DFT (LDA) run on Si3 Ti1 W1 Zr3 [P6̄c2] finished: average DOS within approximately ±0.4 eV of the Fermi level = 0.623 states/eV per atom
DFT (r2SCAN) run on Ge3 Nb4 Si5 Ti4 [Pm], V_Ge⁰ defect (site 2 of 3), supercell of 32 atoms finished: average DOS within approximately ±0.4 eV of the Fermi level = 0.600 states/eV per atom
hybrid DFT (HSE06) run on NaSrTa2O6 [Cmmm], neutral O interstitial, 30-atom cell finished: average DOS within approximately ±0.4 eV of the Fermi level = 0.087 states/eV per atom
DFT (r2SCAN) run on Mn1 Mo1 Ni14 [P4/mmm], Co_Ni defect (site 1 of 5), substitution level 1/28 finished: average DOS within approximately ±0.4 eV of the Fermi level = 0.973 states/eV per atom, spin polarization near EF = -50.11 %, total magnetization of the cell = 24.18 Bohr magnetons, largest atomic spin magnetic moment = 3.782 Bohr magnetons
r2SCAN+SOC run on Ga3 Sn1 V12 [Pmmm], v_V⁰ defect (site 4 of 5), supercell of 32 atoms finished: average DOS within approximately ±0.4 eV of the Fermi level = 1.242 states/eV per atom
SOGGA run on LaYGa2 [P4/mmm], Sn substituting for Ga, 1 in 16 finished: average DOS within approximately ±0.4 eV of the Fermi level = 0.519 states/eV per atom
r2SCAN+D3(BJ) run on Se10 Sn4 V1 [C2/m] finished: average DOS within approximately ±0.4 eV of the Fermi level = 0.275 states/eV per atom, spin polarization near EF = 49.30 %, largest atomic spin magnetic moment = 1.289 Bohr magnetons
DFT-PBEsol run on Ba2 Pt1 Si1 [R3m], V_Pt⁰ defect, supercell of 28 atoms finished: average DOS within approximately ±0.4 eV of the Fermi level = 0.787 states/eV per atom
WC run on Ag3SiTe4 [Pmn21], neutral Ag vacancy (site 1 of 2), 32-atom cell finished: average DOS within approximately ±0.4 eV of the Fermi level = 0.575 states/eV per atom
r2SCAN+rVV10+SOC run on Al6 Pt2 Ta1 Ti3 [Imm2] finished: average DOS within approximately ±0.4 eV of the Fermi level = 0.577 states/eV per atom
DFT-PBEsol run on As1 Cs3 [P6₃cm], Sn_As defect, substitution level 1/6 finished: average DOS within approximately ±0.4 eV of the Fermi level = 0.690 states/eV per atom
HSE06+D3(BJ) run on Hf2 Te8 Ti1 Zr1 [C2/m] finished: average DOS within approximately ±0.4 eV of the Fermi level = 0.210 states/eV per atom
HSEsol run on La2Cu2O5 [Pbam] finished: average DOS within approximately ±0.4 eV of the Fermi level = 0.176 states/eV per atom
DFT (r2SCAN) run on C2 N5 Nb4 Ta3 [P3m1], Si_C defect (site 1 of 2), doped with 25% silicon finished: average DOS within approximately ±0.4 eV of the Fermi level = 0.360 states/eV per atom
GAM run on Co3 V1 [Pm3̄m], Rh_Co defect, substitution level 1/24 finished: average DOS within approximately ±0.4 eV of the Fermi level = 1.201 states/eV per atom
DFT-PBEsol run on Al3 Pt2 [P3̄m1] finished: average DOS within approximately ±0.4 eV of the Fermi level = 0.184 states/eV per atom
r2SCAN+rVV10 run on Al8 Co1 Rh7 [Fd3̄m], dopants far apart finished: average DOS within approximately ±0.4 eV of the Fermi level = 0.315 states/eV per atom, energy change ΔE on forming the pair from isolated defects = 0.017 eV
HISS run on N2 S1 Sc4 Sn1 [P6̄m2], V_N⁰ defect, supercell of 32 atoms finished: average DOS within approximately ±0.4 eV of the Fermi level = 0.340 states/eV per atom
hybrid DFT (HSE06) run on Pd4NiCuSn2 [Pmmm] finished: average DOS within approximately ±0.4 eV of the Fermi level = 0.298 states/eV per atom
DFT (r2SCAN) run on Hf1 N7 Ti4 Zr2 [R3m], O_N defect (site 4 of 7), doped with 14.3% oxygen finished: average DOS within approximately ±0.4 eV of the Fermi level = 0.411 states/eV per atom
DFT (r2SCAN) run on Co3 Fe1 Ga4 [P4/mmm], Al_Ga defect (next to 4 Co and 4 Fe), doped with 12.5% aluminum (remark: doubtful: the cells may be in different spin or electronic states, so their differences needn't come from the stated change) finished: average DOS within approximately ±0.4 eV of the Fermi level = 0.455 states/eV per atom, spin polarization near EF = -23.82 %, total magnetization of the cell = 2.728 Bohr magnetons, largest atomic spin magnetic moment = 2.236 Bohr magnetons
DFT (r2SCAN) run on Ni1 Ti3 [Pm3̄n] finished: average DOS within approximately ±0.4 eV of the Fermi level = 1.226 states/eV per atom
DFT (r2SCAN) run on Ba1 Hf1 Nb1 O6 Sr1 [F4̄3m] (remark: doubtful) finished: average DOS within approximately ±0.4 eV of the Fermi level = 0.231 states/eV per atom
DFT (r2SCAN) run on Ge3 Zr5 [Fmmm], Sb_Ge defect (9-fold site), substitution level 1/12 finished: average DOS within approximately ±0.4 eV of the Fermi level = 0.842 states/eV per atom